First-principles data

DFT-HSE06 run on double perovskite IrFeSr2O6 (C2/m) finished: calculated band gap = 0.00 eV
DFT-HSE06 run on In3HfF7 (Cm) finished: calculated band gap = 3.13 eV
DFT-HSE06 run on monoclinic Sc4PBr5 (C2/m) finished: calculated band gap = 0.00 eV
DFT-HSE06 run on C18H14Cl2N2Zn (P-1) finished: calculated band gap = 3.68 eV
DFT-r2SCAN run on hexagonal CuCaSb (P-6m2) finished: calculated band gap = 0.00 eV
DFT-r2SCAN run on Ca3Cu2Zn3 (Cmcm) finished: calculated band gap = 0.00 eV
DFT-HSE06 run on orthorhombic CaNiFeO9P2 (Pnma) finished: calculated band gap = 1.72 eV
DFT-r2SCAN run on AuP2O6 (C2/c) finished: calculated band gap = 1.25 eV
DFT-HSE06 run on rhombohedral PtCu2Ba2O6 (R-3m) finished: calculated band gap = 2.11 eV
DFT-HSE06 run on Li3RaAs2 (C2/m) finished: calculated band gap = 0.81 eV
DFT-HSE06 run on cobaltarthurite (CoFe2(AsO4)2(OH)2·4H2O) finished: calculated band gap = 3.00 eV
DFT-r2SCAN run on Rb2PaU3O12 (R-3m) finished: calculated band gap = 0.00 eV
r2SCAN+rVV10 run on monoclinic BiLa5Te5 (C2/m) finished: calculated band gap = 0.00 eV
DFT-HSE06 run on monoclinic BiBa3As (P21/c) finished: calculated band gap = 0.99 eV
DFT-r2SCAN run on monoclinic Au2Sr6O (P21/c) finished: calculated band gap = 0.00 eV
GW (G0W0 from r2SCAN) run on monoclinic V2Ta2SrO11 (Cm) finished: calculated band gap = 4.76 eV